B2GP-PLYP-D3(BJ)//ωB97X-D3(BJ) gives the gas-phase dissociative electron attachment e⁻ + Te(NH2)(NHtBu) → Te(NHtBu)⁻ + NH2 (remark: not checked against measurements) a thermochemical onset at 0 K of 0.67 eV.
ωB97M-V//ωB97X-D3(BJ) predicts that the gas-phase ion-pair formation e⁻ + Fe(CO)4(PF3) → Fe(CO)4⁺ + PF3⁻ + e⁻ (remark: not checked against measurements; far from the other functionals; the double hybrid and the other functionals disagree; a ground state's spin is unsure) has a thermochemical onset at 0 K of 8.73 eV.
CCSD(T)//ωB97X-D3(BJ) gives the gas-phase ion-pair formation e⁻ + WF4Cl2 → WF3Cl2⁺ + F⁻ + e⁻ (remark: not checked against measurements; some of this molecule's thresholds have a large triples correction) a thermochemical onset at 0 K of 9.79 eV.
r²SCAN-D4//ωB97X-D3(BJ) gives the gas-phase dissociative ionization e⁻ + Ni(NMe2)2 → Ni(NMe2) + NMe2⁺ (rearranged) + 2 e⁻ (remark: not checked against measurements; a ground state's spin is unsure) a thermochemical onset at 0 K of 8.91 eV.
PBE0-D3(BJ)//ωB97X-D3(BJ) gives the gas-phase dissociative electron attachment e⁻ + Co(CO)(NO)(PMe3) → Co(CO)(NO)⁻ + PMe3 (remark: not checked against measurements) a thermochemical onset at 0 K of 0.14 eV.
PBE0-D3(BJ)//ωB97X-D3(BJ) gives the gas-phase ion-pair formation e⁻ + YH(NMe2)2 → YH(NMe2)⁻ + NMe2⁺ (rearranged) + e⁻ (remark: not checked against measurements) a thermochemical onset at 0 K of 8.77 eV.
CCSD(T)//ωB97X-D3(BJ) gives the gas-phase dissociative ionization e⁻ + In(iPr)2 → In(iPr) + iPr⁺ + 2 e⁻ (remark: not checked against measurements) a thermochemical onset at 0 K of 8.19 eV.
B2GP-PLYP-D3(BJ)//ωB97X-D3(BJ) gives the gas-phase dissociative ionization e⁻ + MoCl5(OSiMe3) → MoCl5 + OSiMe3⁺ (rearranged) + 2 e⁻ (remark: not checked against measurements) a thermochemical onset at 0 K of 8.93 eV.
CCSD(T)//ωB97X-D3(BJ) predicts that the gas-phase dissociative electron attachment e⁻ + C5Me5H → C5Me5 + H⁻ (parent molecule: pentamethylcyclopentadiene) (remark: not checked against measurements) has a thermochemical onset at 0 K of 2.66 eV.
CCSD(T)//ωB97X-D3(BJ) gives the gas-phase ion-pair formation e⁻ + GaMe(NHtBu) → Ga(NHtBu)⁺ + CH3⁻ + e⁻ (remark: not checked against measurements) a thermochemical onset at 0 K of 8.83 eV.
r²SCAN-D4//ωB97X-D3(BJ) predicts that the gas-phase ion-pair formation e⁻ + TeH(NHtBu) → Te(NHtBu)⁺ + H⁻ + e⁻ (remark: not checked against measurements; a ground state's spin is unsure) has a thermochemical onset at 0 K of 9.19 eV.
B2GP-PLYP-D3(BJ)//ωB97X-D3(BJ) predicts that the gas-phase dissociative ionization e⁻ + Mg(NH2)(NHtBu) → Mg(NHtBu) + NH2⁺ + 2 e⁻ (remark: not checked against measurements) has a thermochemical onset at 0 K of 14.64 eV.
ωB97M-V//ωB97X-D3(BJ) predicts that the gas-phase dissociative ionization e⁻ + AsH2(NiPr2) → AsH2⁺ + NiPr2 + 2 e⁻ (remark: not checked against measurements) has a thermochemical onset at 0 K of 11.47 eV.
CCSD(T)//ωB97X-D3(BJ) gives the gas-phase ion-pair formation e⁻ + SbCl2(NHtBu) → SbCl2⁻ + NHtBu⁺ (rearranged) + e⁻ (remark: not checked against measurements; a ground state's spin is unsure) a thermochemical onset at 0 K of 5.91 eV.
CCSD(T)//ωB97X-D3(BJ) gives the gas-phase ion-pair formation e⁻ + NiCl2(SMe2) → NiCl2⁻ + Me2S⁺ + e⁻ (remark: not checked against measurements) a thermochemical onset at 0 K of 6.72 eV.
ωB97M-V//ωB97X-D3(BJ) gives the gas-phase ion-pair formation e⁻ + AsH2(hmds) → AsH2⁻ + hmds⁺ (rearranged) + e⁻ (hmds: bis(trimethylsilyl)amido) (remark: not checked against measurements) a thermochemical onset at 0 K of 7.28 eV.
r²SCAN-D4//ωB97X-D3(BJ) gives the gas-phase ion-pair formation e⁻ + Pt(MeCp)Me2(NH2) → PtMe2(NH2)⁺ + MeCp⁻ + e⁻ (remark: not checked against measurements) a thermochemical onset at 0 K of 8.08 eV.
B2GP-PLYP-D3(BJ)//ωB97X-D3(BJ) predicts that the gas-phase dissociative ionization e⁻ + La(NH2)(NEtMe)2 → La(NH2)(NEtMe) + NEtMe⁺ (rearranged) + 2 e⁻ (remark: not checked against measurements) has a thermochemical onset at 0 K of 8.68 eV.
CCSD(T)//ωB97X-D3(BJ) predicts that the gas-phase dissociative electron attachment e⁻ + GaBr3(NHMe2) → GaBr2(NHMe2) + Br⁻ (remark: not checked against measurements) has a thermochemical onset at 0 K of 0.66 eV.
B2GP-PLYP-D3(BJ)//ωB97X-D3(BJ) predicts that the gas-phase dissociative ionization e⁻ + Ti(MeCp)H3 → TiH3 + MeCp⁺ + 2 e⁻ (remark: not checked against measurements; a ground state's spin is unsure) has a thermochemical onset at 0 K of 12.05 eV.
CCSD(T)//ωB97X-D3(BJ) predicts that the gas-phase dissociative electron attachment e⁻ + Mo(NtBu)F → MoF + NtBu⁻ (remark: not checked against measurements; some of this molecule's thresholds have a large triples correction) has a thermochemical onset at 0 K of 4.82 eV.
PBE0-D3(BJ)//ωB97X-D3(BJ) predicts that the gas-phase ion-pair formation e⁻ + CoCp(vtms) → Co(vtms)⁺ (rearranged) + Cp⁻ + e⁻ (vtms: vinyltrimethylsilane) (remark: not checked against measurements) has a thermochemical onset at 0 K of 7.74 eV.
CCSD(T)//ωB97X-D3(BJ) predicts that the gas-phase dissociative electron attachment e⁻ + SiMe2Ph → SiMePh⁻ + CH3 (remark: not checked against measurements) has a thermochemical onset at 0 K of 1.73 eV.
PBE0-D3(BJ)//ωB97X-D3(BJ) predicts that the gas-phase dissociative ionization e⁻ + Ni(Me-amd)2 → Ni(Me-amd) + Me-amd⁺ (rearranged) + 2 e⁻ (Me-amd: N,N'-dimethylacetamidinato) (remark: not checked against measurements) has a thermochemical onset at 0 K of 11.76 eV.